DFT results

crystal & symmetry & system & functional & remark & result \\
\hline
Hf$_3$Au$_2$CuAl$_3$(10$\bar{1}$0) surface & P$\bar{6}$2m & film thickness 5.8 Å & HSE06 & - & work function 3.93 eV \\
C15 NbCo2 & Fd-3m & Ga substituting for Co, 1 in 16 & r2SCAN+rVV10 & - & substitution energy -0.99 eV \\
PtPd$_2$Ni$_9$ & P4/mmm & Pt-site Ag ($\mathrm{Ag_{Pt}}$), 1 out of 4 & PBEsol & - & substitution energy 1.10 eV \\
Ta5Nb6Pd & Immm & neutral Nb vacancy (next to 1 Pd and 7 Ta), 24-atom cell, from the pure elements & SevenNet-l3i5 (machine-learned potential) & - & defect formation energy 2.25 eV \\
L12 NbRu$_3$ & Pm$\bar{3}$m & - & PET-MAD-S 1.6 (machine-learned potential) & - & volume 14.5 Å³ per atom \\
Li$_8$TeSe$_3$O$_{16}$ & P2 & neutral missing Li atom ($\mathrm{v_{Li}}$) (site 2 of 5), calculated in a cell of 28 atoms & PBEsol+SOC & doubtful & calculated widest gap near the Fermi level 2.106 eV \\
TaRu$_2$RhAl$_2$ & P4mm & neutral missing Al atom ($\mathrm{v_{Al}}$) (next to 5 Al, 4 Rh, 4 Ru and 1 Ta), 48-atom supercell, elemental reference states & r2SCAN+SOC & doubtful: it includes the strain energy of another functional's geometry & defect formation energy 3.88 eV \\
ZrTi$_3$Pt$_4$Si$_4$ & Pm & Ti-site Ta ($\mathrm{Ta_{Ti}}$) (site 1 of 3), 1 out of 6 & r²SCAN & - & lattice constant a 6.439 Å; lattice constant b 3.822 Å; lattice constant c 7.408 Å; mean distance from the doped site to its 15 nearest neighbours 2.975 Å; change in volume per atom 0.158 % \\
HfZrCGe & P$\bar{6}$m2 & neutral Zr-on-Hf antisite defect ($\mathrm{Zr_{Hf}}$), 32-atom supercell, elemental reference states & HSE06 & doubtful: it includes the strain energy of another functional's geometry & defect formation energy -0.08 eV \\
TiTa$_2$WN$_4$ & P3m1 & - & r²SCAN & - & lattice constant a 2.903 Å; lattice constant c 11.35 Å \\
HfCoIn$_5$ & P4/mmm & neutral Hf-on-Co antisite defect ($\mathrm{Hf_{Co}}$), calculated in a cell of 28 atoms & HISS & - & density of states within about 0.4 eV of the Fermi level 0.374 states/eV per atom \\
B20 RuGe & P213 & Se substituting for Ru, 1 in 16 & r²SCAN & - & calculated gap between filled and empty levels 0.000 eV \\
TaNiSi(10$\bar{1}$0) surface & P$\bar{6}$2m & film thickness 21.2 Å & HSE06 & - & calculated band gap 0.00 eV \\
Ca2Sn2AsP & P4mm & - & PET-OMAD-S (machine-learned potential) & without LO-TO splitting & top optical phonon 335 cm⁻¹ \\
CsRbH2Cl4 & I422 & - & HSE06 & - & bulk modulus 12 GPa \\
BaPtAl$_2$(11$\bar{2}$0) surface & R3m & film thickness 10.9 Å & r²SCAN & doubtful & density of states within about 0.2 eV of the Fermi level 0.500 states/eV per atom \\
Sc4Ga3Ge & Pmm2 & Li substituting for Ga (site 1 of 3), 1 in 12 & PET-OMAD-S (machine-learned potential) & - & substitution energy 1.97 eV \\
MnZnF$_4$(010) surface & P2$_1$/c & film thickness 7.2 Å & r²SCAN & not the ground state & surface energy 0.64 J/m² \\
CaYSeS & R3m & neutral native Y interstitial ($\mathrm{Y_{i}}$), 28-atom supercell, elemental reference states & LDA & doubtful: it includes the strain energy of another functional's geometry & defect formation energy 4.10 eV \\
MgZrZn$_2$(110) surface & Fm$\bar{3}$m & film thickness 16.1 Å & HSEsol & - & calculated band gap 0.00 eV \\
HfSTe & P21/m & N substituting for S, 1 in 8 & LDA & doubtful: it includes the strain energy of another functional's geometry & substitution energy 0.07 eV \\
Y$_2$BiO$_2$ & I4/mmm & - & r²SCAN & - & density of states within about 0.4 eV of the Fermi level 0.118 states/eV per atom \\
TiMo$_2$NbS$_8$ & Imm2 & neutral O in an interstitial position ($\mathrm{O_{i}}$), 24-atom supercell, elemental reference states & LDA & doubtful: it includes the strain energy of another functional's geometry & defect formation energy -1.52 eV \\
AgCuSb & I4/mmm & (001) surface, 12.6 Å film & r²SCAN & - & mean distance to the nearest neighbour 2.701 Å; distance between the film's outermost nuclei 9.985 Å; shortest distance between two atoms 2.650 Å \\